DFT results

When a (101)-oriented surface of intermetallic V2Sn in I4/mmm (6.1 Å thick film) is calculated with PBEsol, the work function is 3.7 eV.
We ran PBEsol on a (0001)-oriented surface of calcium zirconium oxide (CaZrO3) in R-3 (10.1 Å thick film) and found that its surface energy is 0.9 J m-2.
We ran PET-OMAD-S (machine-learned potential) on Ru2SbAsS2 in P21 and found that its v_t (polycrystal) is 3.532 km s⁻¹ and its elastic Debye temperature θ_D is 452.2 K.
We ran SevenNet-0 (machine-learned potential) on Co at the Ag position (Co_Ag) in AgScBaS2Se in Cmcm (1-in-6 replacement) and found that its substitution energy E_sub is -0.1 eV.